Calculated properties

Within hybrid DFT (HSE06), the point defect Se_C in carbon (Fd3̄m) is found to have a dNN(Se–C) at q = -1 of 1.83 Å and a Δr(Se) from the lattice site, q = -1 of 0.28 Å.